Computed values

RuPtNi2 (I-4m2), (100) surface, 5.4 Å film by HISS (remark: doubtful: it includes the strain energy of another functional's geometry) -> specific surface energy 2.75 J/m²
Ti$_2$Co$_3$Al (P4/mmm), neutral Al on the Ti site, supercell of 24 atoms by DFT (r2SCAN) -> average outward displacement of the defect's nearest neighbors 0.003 Å, greatest distance moved by any host atom 0.031 Å
PbFe2HfO6 (Pmn21), (010) surface, 11.1 Å film by hybrid DFT (HSE06) (remark: not the ground state) -> ionization potential 5.71 eV
B3 beryllium telluride, Co substitutional on Be, 1/16 substitution by RS-DDH -> theoretical largest E$_g$ near the Fermi energy 2.069 eV, theoretical occupied-unoccupied gap 2.069 eV, total spin moment m$_s$ of the cell 3 μ_B, maximum local spin moment 2.467 μ_B [measured: undoped BeTe (zinc blende, F-43m): band gap 2.8 eV (300 K, indirect, optical reflection)]
Fe$_3$N$_2$ (Pnma), (001)-oriented surface, 5.5 Å thick by DFT (r2SCAN) -> D(E) averaged from about 0.2 eV below to about 0.2 eV above E$_F$ 0.603 states/eV per atom, spin polarization near E$_F$ -21.13 %, maximum local spin moment 3.151 μ_B
Cs$_2$RbGaF$_6$ (Fm$\bar{3}$m), Cl substitutional on F, 1/18 substitution by hybrid DFT (HSE06) (remark: doubtful: it includes the strain energy of another functional's geometry) -> energy of substitution 2.21 eV
Cd$_4$HgSeTe$_4$ (Imm2), (100)-oriented surface, 9.1 Å thick by hybrid DFT (HSE06) -> theoretical E$_g$ 1.96 eV
Hf$_2$ZrTiN$_4$ (P4/mmm) by DFT (r2SCAN) -> cell length a 4.485 Å, c-axis lattice parameter 4.485 Å
Mg$_{15}$Sb (P$\bar{6}$m2), neutral Sb on the Mg site (site 2 of 5), supercell of 48 atoms by hybrid DFT (HSE06) -> D(E) averaged from about 0.4 eV below to about 0.4 eV above E$_F$ 0.363 states/eV per atom
MgLaRu (P$\bar{6}$2m), (10$\bar{1}$0)-oriented surface, 6.3 Å thick by DFT (r2SCAN) -> work function Φ 2.72 eV
Zr$_4$Zn$_3$Al (P4/mmm), (110)-oriented surface, 8.6 Å thick by DFT-PBEsol -> work function Φ 3.84 eV
Ta$_3$WTi$_2$C$_6$ (P$\bar{1}$), neutral Ta on the Ti site, supercell of 24 atoms by DFT (r2SCAN) -> average outward displacement of the defect's nearest neighbors 0.014 Å, greatest distance moved by any host atom 0.119 Å
SrZn$_2$P$_2$ (P$\bar{3}$m1), (11$\bar{2}$0)-oriented surface, 8.1 Å thick by hybrid DFT (HSE06) -> E$_{vac}$ − E$_{CBM}$ 2.35 eV
zinc telluride (F$\bar{4}$3m), (110)-oriented surface, 17.1 Å thick by DFT (LDA) -> specific surface energy 0.42 J/m² [measured: surface energy 0.56 J/m² ((110) face, fracture energy, fracture experiments)]
CaNi$_2$Ga$_2$ (P4/nmm), (100)-oriented surface, 8.2 Å thick by WC -> D(E) averaged from about 0.2 eV below to about 0.2 eV above E$_F$ 0.590 states/eV per atom
VB3 (R-3m), (11-20) surface, 4.4 Å film by DFT (LDA) (remark: doubtful: it includes the strain energy of another functional's geometry) -> specific surface energy 3.85 J/m²
PdSn, (110)-oriented film, t ≈ 10 Å, outermost Sn atoms replaced with Pb by BEEF-vdW -> D(E) averaged from about 0.2 eV below to about 0.2 eV above E$_F$ 0.362 states/eV per atom
Mn3Sn, (10-10) film, about 9 Å thick, with Pb for the outermost Sn by HSEsol -> D(E) averaged from about 0.2 eV below to about 0.2 eV above E$_F$ 0.500 states/eV per atom, spin polarization near E$_F$ -20.39 %, maximum local spin moment 3.826 μ_B
hexagonal gallium(III) sulfide, Na substitutional on Ga (site 2 of 2), 1/12 substitution by MS0 (remark: doubtful: it includes the strain energy of another functional's geometry) -> energy of substitution 0.39 eV
Mn2AlO6 (P-31m), (10-10) surface, 4.1 Å film by hybrid DFT (HSE06) (remark: doubtful: it includes the strain energy of another functional's geometry) -> specific surface energy 2.16 J/m²
scheelite-type scandium vanadate, Cu substitutional on vanadium, 1/10 substitution by DFT-PBEsol -> total spin moment m$_s$ of the cell 2 μ_B, maximum local spin moment 0.481 μ_B
ordered Hf$_{0.25}$Zr$_{0.75}$P (Pm$\bar{3}$m), neutral C at an interstitial site, pure-element reservoirs, 32-atom supercell by MACE-MPA-0 (machine-learned potential) -> ΔE$_f$ 2.90 eV
CdZn3S2Te2 (Pm), neutral Te-on-Cd antisite, 32-atom cell, from the pure elements by DFT (LDA) (remark: doubtful: it includes the strain energy of another functional's geometry) -> ΔE$_f$ 2.15 eV
AgCuPS$_4$ (I$\bar{4}$), As substitutional on P, 1/5 substitution by r²SCAN+D3(BJ)-ATM -> D(E) averaged from about 0.4 eV below to about 0.4 eV above E$_F$ 0.567 states/eV per atom